amorphous InGaZnO4, O atom (bonded to 1 In, 1 Ga and 1 Zn; 3.14 Å from the defect) at interstitial H (charge +1; as a hydroxyl; nearest metals Ga at 2.3 Å, In at 2.7 Å, In at 2.8 Å, Ga at 2.8 Å and In at 3.0 Å) / HSE06 on r²SCAN geometries (remark: such values missed their lab check; a learned potential made the glass) / quadrupole coupling C_Q of ¹⁷O 4.64 MHz
amorphous indium gallium zinc oxide with an atomic ratio of In:Ga:Zn = 2:2:1, O atom (bonded to 2 In and 1 Zn; 2.57 Å from the defect) at interstitial H (charge -1; as a hydroxyl; nearest metals Zn at 2.4 Å, Zn at 2.5 Å, In at 2.8 Å, In at 2.9 Å and In at 2.9 Å) / LAK on r²SCAN geometries (remark: such values missed their lab check; a learned potential made the glass; metals trap two of the electrons, and in HSE06 such forms are almost never as stable as charge +1; includes a lasting rearrangement of the glass) / quadrupole coupling C_Q of ¹⁷O 5.27 MHz
amorphous In-Ga-Zn oxide (In:Ga:Zn = 4:2:3), O atom (bonded to 4 In; 3.95 Å from the defect) at an O vacancy holding two H (charge +2; as one H on metal and a hydroxyl; the missing O was bonded to 1 In, 1 Ga and 2 Zn; nearest metals Ga at 1.8 Å, Zn at 2.1 Å, In at 2.5 Å, Zn at 2.9 Å and Zn at 3.5 Å) / LAK on r²SCAN geometries (remark: such values missed their lab check; a learned potential made the glass) / quadrupole coupling C_Q of ¹⁷O 2.14 MHz
amorphous indium gallium zinc oxide with an atomic ratio of In:Ga:Zn = 1:1:2, O atom (bonded to 1 In, 1 Ga and 2 Zn; 3.56 Å from the defect) at an O vacancy holding two H (charge +2; as one H on metal and a hydroxyl; the missing O was bonded to 2 In and 2 Zn; nearest metals In at 2.0 Å, Zn at 2.5 Å, In at 2.8 Å, Zn at 3.1 Å and Zn at 3.5 Å) / r2SCAN meta-GGA (remark: such values missed their lab check; a learned potential made the glass) / quadrupole coupling C_Q of ¹⁷O -2.09 MHz / field-gradient asymmetry η 0.84
amorphous In2O3, O atom (bonded to 3 In; 3.05 Å from the defect) at interstitial H (charge +1; as a hydroxyl; nearest metals In at 2.7 Å, In at 2.8 Å, In at 3.1 Å, In at 3.2 Å and In at 3.2 Å) / LAK on r²SCAN geometries (remark: such values missed their lab check; a learned potential made the glass; includes a lasting rearrangement of the glass) / quadrupole coupling C_Q of ¹⁷O 4.05 MHz
amorphous indium gallium zinc oxide with an atomic ratio of In:Ga:Zn = 1:1:4, O atom (neighbours Zn at 1.94 Å (which has 4 O), Zn at 1.95 Å (4 O), Zn at 2.01 Å (4 O), Zn at 2.02 Å (3 O); 2.6 Å from the defect) at an O vacancy (charge 0; the missing O was bonded to 1 In and 3 Zn; nearest metals Zn at 1.5 Å, Zn at 1.7 Å, In at 1.9 Å, Zn at 2.5 Å and Zn at 3.6 Å) / HSE06 on r²SCAN geometries (remark: such values missed their lab check; a learned potential made the glass) / quadrupole coupling C_Q of ¹⁷O 1.64 MHz / field-gradient asymmetry η 0.31
amorphous indium gallium zinc oxide with an atomic ratio of In:Ga:Zn = 2:1:1, O atom (bonded to 2 Ga and 2 Zn; 3.10 Å from the defect) at an O vacancy holding two H (charge +2; as one H on metal and a hydroxyl; the missing O was bonded to 2 Ga and 1 Zn; nearest metals Ga at 1.8 Å, Ga at 1.9 Å, Zn at 2.1 Å, Ga at 2.5 Å and Ga at 3.7 Å) / HSE06 on r²SCAN geometries (remark: such values missed their lab check; a learned potential made the glass) / quadrupole coupling C_Q of ¹⁷O -3.35 MHz
amorphous indium gallium zinc oxide with an atomic ratio of In:Ga:Zn = 1:3:6, O atom (bonded to 1 Ga and 2 Zn; to 1 Ga and 3 Zn without the defect; 3.33 Å from the defect) at an O vacancy (charge +2; the missing O was bonded to 1 Ga and 3 Zn; nearest metals Zn at 2.0 Å, Zn at 2.5 Å, Zn at 2.7 Å, Ga at 2.8 Å and Ga at 3.1 Å) / r2SCAN meta-GGA (remark: such values missed their lab check; a learned potential made the glass; includes a lasting rearrangement of the glass) / quadrupole coupling C_Q of ¹⁷O 4.54 MHz / field-gradient asymmetry η 0.27
amorphous indium gallium zinc oxide with an atomic ratio of In:Ga:Zn = 10:1:1, O atom (neighbours In at 2.02 Å (which has 5 O), In at 2.04 Å (5 O), In at 2.15 Å (4 O); 3.19 Å from the defect) at an O vacancy (charge 0; the missing O was bonded to 2 In and 1 Ga; nearest metals In at 1.7 Å, In at 1.8 Å, Ga at 2.2 Å, In at 3.6 Å and Zn at 3.8 Å) / LAK on r²SCAN geometries (remark: such values missed their lab check; a learned potential made the glass; it may ionize in a larger cell) / quadrupole coupling C_Q of ¹⁷O 3.90 MHz / field-gradient asymmetry η 0.50
amorphous indium gallium zinc oxide with an atomic ratio of In:Ga:Zn = 4:1:1, O atom (bonded to 2 In and 1 Ga; 3.58 Å from the defect) at interstitial H (charge -1; as a hydroxyl; nearest metals Zn at 2.2 Å, In at 2.4 Å, In at 2.6 Å, Ga at 2.7 Å and Zn at 3.2 Å) / r2SCAN meta-GGA (remark: such values missed their lab check; a learned potential made the glass; the structure isn't a minimum in HSE06; metals trap two of the electrons, and in HSE06 such forms are almost never as stable as charge +1; includes a lasting rearrangement of the glass) / quadrupole coupling C_Q of ¹⁷O 4.38 MHz / field-gradient asymmetry η 0.34
In-Zn-O in the amorphous phase (In:Zn at. ratio 1:1), O atom (bonded to 3 In and 1 Zn; 3.86 Å from the defect) at interstitial H (charge -1; as a hydroxyl; nearest metals Zn at 2.4 Å, Zn at 2.6 Å, Zn at 2.7 Å, Zn at 2.7 Å and Zn at 2.9 Å) / LAK on r²SCAN geometries (remark: such values missed their lab check; a learned potential made the glass; it may ionize in a larger cell; metals trap two of the electrons, and in HSE06 such forms are almost never as stable as charge +1; includes a lasting rearrangement of the glass) / quadrupole coupling C_Q of ¹⁷O -1.95 MHz
amorphous indium gallium zinc oxide with an atomic ratio of In:Ga:Zn = 1:3:2, O atom (bonded to 1 In and 2 Ga at 1.79 to 2.30 Å), non-defective cell, melt-quench realization 7 / HSE06 on r²SCAN geometries (remark: such values missed their lab check; a learned potential made the glass) / quadrupole coupling C_Q of ¹⁷O 5.92 MHz
amorphous In-Ga oxide (In:Ga = 1:1), O atom (neighbours Ga at 1.95 Å (which has 3 O), In at 2.23 Å (6 O), In at 2.23 Å (6 O), In at 2.37 Å (6 O); 2.6 Å from the defect) at an O vacancy (charge 0; the missing O was bonded to 1 In and 2 Ga; nearest metals Ga at 1.7 Å, Ga at 1.7 Å, In at 2.5 Å, In at 2.9 Å and Ga at 3.2 Å) / HSE06 on r²SCAN geometries (remark: such values missed their lab check; a learned potential made the glass) / quadrupole coupling C_Q of ¹⁷O -4.54 MHz / field-gradient asymmetry η 0.40
In-Zn-O in the amorphous phase (In:Zn at. ratio 1:2), O atom (bonded to 1 In and 3 Zn; 3.92 Å from the defect) at interstitial H (charge +1; as a hydroxyl; nearest metals Zn at 2.5 Å, Zn at 2.5 Å, In at 2.7 Å, In at 2.9 Å and Zn at 3.1 Å) / LAK on r²SCAN geometries (remark: such values missed their lab check; a learned potential made the glass; includes a lasting rearrangement of the glass) / quadrupole coupling C_Q of ¹⁷O 1.39 MHz
amorphous indium gallium zinc oxide with an atomic ratio of In:Ga:Zn = 3:1:2, O atom (bonded to 4 Zn; 2.66 Å from the defect) at interstitial H (charge -1; as H on metal; nearest metals Ga at 1.6 Å, Zn at 2.1 Å, In at 3.1 Å, Zn at 3.2 Å and In at 3.3 Å) / HSE06 on r²SCAN geometries (remark: such values missed their lab check; a learned potential made the glass; usually not the lowest form at this charge; includes a lasting rearrangement of the glass) / quadrupole coupling C_Q of ¹⁷O -0.96 MHz
amorphous In-Ga-Zn oxide (In:Ga:Zn = 1:2:1), O atom (bonded to 1 In and 2 Ga; 3.61 Å from the defect) at interstitial H (charge +1; as a hydroxyl; nearest metals Ga at 2.4 Å, Zn at 2.7 Å, In at 2.7 Å, Ga at 2.8 Å and In at 3.0 Å) / LAK on r²SCAN geometries (remark: such values missed their lab check; a learned potential made the glass) / quadrupole coupling C_Q of ¹⁷O 5.59 MHz